First-principles data

According to HSE06 ΔSCF on r2SCAN geometries, the metal atom (of those within 4 Å) whose 1s level changes most at interstitial H (charge +1) in amorphous ternary oxide containing indium and gallium in a mole ratio of 1 to 2 (remark: not checked against measurements; a learned potential made the glass; without the cell's charged background, about 0.2 eV higher per unit of positive charge; some sites include a lasting rearrangement of the glass) has a mean Ga 2p core-level binding-energy shift over 7 Ga sites (relative to the Ga mean in the defect-free film) of 0.17 eV, a minimum Ga 2p core-level shift (CLS) across 7 Ga sites, referenced to the mean Ga binding energy in the defect-free film of -0.17 eV and a maximum ΔE_B(Ga 2p) over 7 Ga-occupied sites, referenced to the mean for Ga in the defect-free film of 0.44 eV.
At the HSE06 ΔSCF on r2SCAN geometries level, a Ga atom (neighbours O at 1.80, 1.81, 1.85, 2.14 and 2.23 Å; nearest metal Ga at 3.05 Å; 2.61 Å from the defect) at interstitial H (charge +1; as a hydroxyl; nearest metals Ga at 2.3 Å, Ga at 2.6 Å, In at 2.8 Å, In at 3.1 Å and In at 3.1 Å) in non-crystalline InGaZnO₄ formed by cooling at 3 kelvin per picosecond (remark: not checked against measurements; a learned potential made the glass; without the cell's charged background, about 0.2 eV higher per unit of positive charge) shows a Ga 2p core-level binding energy shift relative to the Ga average in the defect-free film of -0.29 eV.
According to HSE06 ΔSCF on r2SCAN geometries, a Ga atom (neighbours O at 1.77, 1.83, 1.86 and 2.06 Å; nearest metal Ga at 2.74 Å; 3.21 Å from the defect) at an O vacancy (charge +2; the missing O was bonded to 2 Ga and 1 Zn; nearest metals Zn at 1.9 Å, Ga at 2.2 Å, Zn at 2.5 Å, Zn at 2.6 Å and Ga at 2.9 Å) in a-In–Ga–Zn–O with cation ratio In:Ga:Zn = 1:1:2 (remark: not checked against measurements; a learned potential made the glass; includes a lasting rearrangement of the glass; without the cell's charged background, about 0.2 eV higher per unit of positive charge) has a Ga 2p core-level binding energy shift relative to the Ga average in the defect-free film of 0.29 eV.
According to LAK ΔSCF on r2SCAN geometries, a Ga atom (neighbours O at 1.84, 1.87 and 1.88 Å; H at 1.52 Å; nearest metal Zn at 2.94 Å; 1.52 Å from the defect) at an O vacancy holding one H (charge -1; as H on metal; the missing O was bonded to 3 Ga; nearest metals Ga at 1.5 Å, Ga at 1.7 Å, Ga at 2.1 Å, Ga at 3.2 Å and Ga at 3.4 Å) in amorphous Ga-Zn oxide (Ga:Zn = 5:1) (remark: not checked against measurements; a learned potential made the glass; metals trap two of the electrons, and in HSE06 such forms are almost never as stable as charge +1; without the cell's charged background, about 0.2 eV higher per unit of positive charge) has a Ga 2p core-level binding energy shift relative to the Ga average in the defect-free film of -0.65 eV.
According to PBEsol ΔSCF on r2SCAN geometries, a nitrogen–nitrogen defect pair (Nᵢ–Nᵢ) in alpha-GaN (charge 0, atom: Ga with 5 N at 1.98 to 2.04 Å, 2.0 Å from the defect) (remark: such values missed their lab check, which had only other elements) has a Ga 2p core-level shift (CLS) referenced to the ideal bulk crystal of -0.29 eV.
According to PBEsol ΔSCF on HSE06 geometries, a Ga atom (bonded to 3 N at 1.87 to 1.89 Å; 2.3 Å from the defect's centre; 1.0 Å into the GaN from the interface at the Ga face (0001) of GaN) at an O vacancy (charge +2; 1.2 Å into the amorphous SiO2 from the interface at the Ga face (0001) of GaN) in a stack of SiO₂ on polar-face GaN (remark: atoms' shifts narrowly missed their lab check; one small model of the interface; atoms move off their sites) has a defect-induced shift in the Ga 2p binding energy of the same atom of 1.54 eV, an initial-state component of the Ga 2p CLS vs. the same atom in the defect-free cell of 1.90 eV and a Ga 2p ΔBE, final-state part (with defect minus without, same atom) of -0.36 eV.
According to LAK ΔSCF on r2SCAN geometries, a Ga atom (neighbours O at 1.92, 1.98, 1.99 and 2.02 Å; H at 1.61 Å; nearest metal Ga at 2.90 Å; 1.61 Å from the defect) at an O vacancy holding one H (charge -1; as H on metal; the missing O was bonded to 3 Ga; nearest metals Ga at 1.9 Å, Ga at 2.0 Å, Ga at 2.6 Å, Ga at 3.2 Å and Ga at 3.4 Å) in amorphous ternary oxide containing indium and gallium in a mole ratio of 1 to 5 (remark: not checked against measurements; a learned potential made the glass; metals trap two of the electrons, and in HSE06 such forms are almost never as stable as charge +1; without the cell's charged background, about 0.2 eV higher per unit of positive charge) has a Ga 2p core-level binding energy shift relative to the Ga average in the defect-free film of -0.29 eV.
According to r2SCAN ΔSCF, a Ga atom (with a share of the trapped electrons; neighbours O at 1.86, 1.88 and 1.97 Å; nearest metal Ga at 2.58 Å; 1.53 Å from the defect) at an O vacancy (charge 0; the missing O was bonded to 1 In and 2 Ga; nearest metals Ga at 1.5 Å, Ga at 1.6 Å, In at 2.3 Å, In at 3.5 Å and Ga at 3.6 Å) in amorphous ternary oxide containing indium and gallium in a mole ratio of 1 to 1 (remark: not checked against measurements; a learned potential made the glass; includes a lasting rearrangement of the glass) has a Ga 2p core-level binding energy shift relative to the Ga average in the defect-free film of -0.24 eV.
At the LAK ΔSCF on r2SCAN geometries level, a Ga atom (neighbours O at 1.82, 1.85, 1.87 and 1.88 Å; nearest metal In at 3.04 Å) in a-In–Ga–Zn–O with cation ratio In:Ga:Zn = 3:2:1 (quenched structure 1, no defects) (remark: not checked against measurements; a learned potential made the glass) shows a Ga 2p core-level binding energy shift relative to the Ga average in the defect-free film of -0.03 eV.
At the r2SCAN ΔSCF level, a Ga atom (with a share of the trapped electrons; neighbours O at 1.85, 1.93 and 1.99 Å; nearest metal Ga at 2.47 Å; 1.46 Å from the defect) at an O vacancy holding one H (charge -1; as H on metal; the missing O was bonded to 4 Ga; nearest metals Ga at 1.2 Å, Ga at 1.5 Å, Ga at 3.2 Å, Ga at 3.4 Å and Ga at 3.4 Å) in amorphous Ga₂O₃ (remark: not checked against measurements; a learned potential made the glass; metals trap two of the electrons, and in HSE06 such forms are almost never as stable as charge +1; without the cell's charged background, about 0.2 eV higher per unit of positive charge) shows a Ga 2p core-level binding energy shift relative to the Ga average in the defect-free film of -0.12 eV.
At the r2SCAN ΔSCF level, a Ga atom (neighbours O at 1.83, 1.92, 1.93, 1.98 and 2.17 Å; nearest metal In at 3.09 Å) in a-In–Ga–Zn–O with cation ratio In:Ga:Zn = 3:1:2 (quenched structure 4, no defects) (remark: not checked against measurements; a learned potential made the glass) shows a Ga 2p core-level binding energy shift relative to the Ga average in the defect-free film of 0.02 eV.
According to r2SCAN ΔSCF, the nearest metal to an H on metal at an O vacancy holding one H (charge -1; with two electrons trapped on metals) in amorphous In-Ga-Zn oxide (In:Ga:Zn = 1:4:1) (remark: not checked against measurements; a learned potential made the glass; without the cell's charged background, about 0.2 eV higher per unit of positive charge; some sites may ionize in a larger cell; some sites include a lasting rearrangement of the glass; most sites are probably less stable than at charge +1) has a mean Ga 2p core-level binding-energy shift over 6 Ga sites (relative to the Ga mean in the defect-free film) of -0.21 eV, a minimum Ga 2p core-level shift (CLS) across 6 Ga sites, referenced to the mean Ga binding energy in the defect-free film of -0.49 eV, a maximum ΔE_B(Ga 2p) over 6 Ga-occupied sites, referenced to the mean for Ga in the defect-free film of 0.34 eV, a chemical shift of the Ga 2p binding energy with respect to its average in the defect-free film, averaged over the 3 Ga atoms bound to 3 O and 1 H of -0.21 eV and a chemical shift of the Ga 2p binding energy with respect to its average in the defect-free film, averaged over the 3 Ga atoms bound to 4 O and 1 H of -0.21 eV.
At the r2SCAN ΔSCF level, a Ga atom (with a share of the trapped electrons; neighbours O at 1.82, 1.90 and 1.91 Å; nearest metal Ga at 2.35 Å; 6.42 Å from the defect) at interstitial H (charge -1; as a hydroxyl; nearest metals Zn at 2.3 Å, Zn at 2.4 Å, Ga at 2.4 Å, Zn at 2.7 Å and Zn at 2.9 Å) in amorphous In-Ga-Zn oxide (In:Ga:Zn = 1:3:6) (remark: not checked against measurements; a learned potential made the glass; metals trap two of the electrons, and in HSE06 such forms are almost never as stable as charge +1; without the cell's charged background, about 0.2 eV higher per unit of positive charge) shows a Ga 2p core-level binding energy shift relative to the Ga average in the defect-free film of -0.34 eV.